DFT results

Compound & Method & Density [g/cm3] & E_hull (compound itself excluded from the hull) [meV/atom] \\
\hline
γ-MoCuO4 & r²SCAN+U & 4.84 & 17 \\